Formula  Functional  Ni z-coordinate relative to the top atoms of the clean slab (positive towards vacuum) [Å]  Ni off-centering distance [Å]  r(Ni–nearest Si) [Å]  Bader charge on Ni [e]  Maximal displacement magnitude among host atoms [Å]
Ni in place of one Mo atom 3.1 Å below the Si-terminated tetragonal MoSi2(112) surface  rev-vdW-DF2  -3.34  0.29  2.38  -0.34  0.40